DFT (r2SCAN) run on rhombohedral Al2Ti3C4 (R-3m, No. 166) finished: formation energy per atom = -0.61 eV atom⁻¹
DFT (r2SCAN) run on tetragonal Be2LaN2 (I4_1/amd, No. 141) finished: formation energy per atom = -0.93 eV atom⁻¹
r2SCAN+rVV10 run on monoclinic KI2O5F (Cm, No. 8) finished: formation energy per atom = -0.88 eV atom⁻¹
DFT (r2SCAN) run on rhombohedral ordered Na1.75Li0.25O (R3m, No. 160) finished: formation energy per atom = -1.40 eV atom⁻¹
DFT (r2SCAN) run on monoclinic Sn2ScSbO8 (P2, No. 3) finished: formation energy per atom = -2.19 eV atom⁻¹
DFT (r2SCAN) run on tetragonal Bi2LaO4Cl (P4/mmm, No. 123) finished: formation energy per atom = -2.18 eV atom⁻¹
DFT (r2SCAN) run on TiVC (R3m) finished: formation energy per atom = -0.59 eV atom⁻¹
DFT (r2SCAN) run on NaAl2Ge (Cmcm) finished: formation energy per atom = -0.11 eV atom⁻¹